At the r2SCAN level, hexagonal lutetium fluoride (P6_3/m, hexagonal) shows an elastic tensor component C33 of 197.1 GPa, an elastic tensor component C44 of 60.45 GPa, a Poisson's ratio from the Hill-averaged bulk and shear moduli of 0.282, a longitudinal sound speed in the polycrystalline material of 4.333 km s⁻¹, a transverse sound velocity v_t of the polycrystalline aggregate of 2.387 km s⁻¹ and a θ_D from the mean sound velocity of 340.4 K.
According to BLYP, rhombohedral Ga3In2N5 (R3m, rhombohedral) (remark: doubtful: it includes the strain energy of another functional's geometry) has a ΔE_f of -0.19 eV/atom.
According to r2SCAN, tetragonal MgAuPd2 (P4_2/mmc, tetragonal) (+1.5% [110] uniaxial strain) has a DOS near E_F (about ±0.4 eV) of 0.278 states/eV per atom, a ΔE vs. the undeformed cell of 1.365 meV atom⁻¹ and a uniaxial tensile stress (negative in compression) of 2.018 GPa.
At the HSE06 level, tetrabasic lead sulfate (Pb5SO8) (ε_biax = +2% in the (001) plane) shows a theoretical smallest direct gap of 3.396 eV.